Simulation summary

When Nb substituting for one Rh atom at a depth of 1.8 Å in Rh(100) is calculated with rev-vdW-DF2, the h_Nb above the clean-surface top atomic plane is -1.74 Å, the Nb off-centering distance is 0.09 Å, the shortest d(Nb–Rh) is 2.61 Å, the Bader effective charge of Nb is 1.42 e and the maximum relaxation distance of any host atom is 0.04 Å.